Computed values

With OFR2, we obtain for WPt2 (space group Immm) (+3% biaxial strain in the (001) plane) an electronic density of states near the Fermi level (within about 0.2 eV) of 0.574 states/eV per atom, an average Fermi velocity of 5.389 10⁵ m/s, a strain energy of 48.31 meV/atom and an average of the two in-plane principal stresses (tension taken as positive) of 16.36 GPa.

Calculations on Bf-TiB with WC yield an electronic density of states near the Fermi level (within about 0.2 eV) of 0.543 states/eV per atom and an average Fermi velocity of 3.681 10⁵ m/s.

Calculations on NbF4 (space group I4/mmm) (uniaxially strained by -2% along [100]) with vdW-DF2 yield an electronic density of states near the Fermi level (within about 0.2 eV) of 0.644 states/eV per atom, a strain energy of 5.445 meV/atom and a uniaxial stress σ (positive in tension) of -5.574 GPa.

With TM, we obtain for BAl3N3Sb (space group P3m1) an electronic density of states near the Fermi level (within about 0.2 eV) of 0.158 states/eV per atom.